First-principles data

Rb4PtPdF12 [R-3m] / HSE06@PBE / calculated bandgap energy: 3.75 eV
GeC5Si2 [Cm, monoclinic], uniaxial strain ∥ [100]: +1% / LDA / calculated bandgap energy: 1.26 eV
ZrTi3O8 [P2/m], -2% biaxial strain in the (010) plane / r2SCAN / calculated bandgap energy: 2.44 eV
InGa2As3 [Imm2, orthorhombic], under biaxial strain of -0.5% in the (010) plane / HSEsol / calculated bandgap energy: 0.86 eV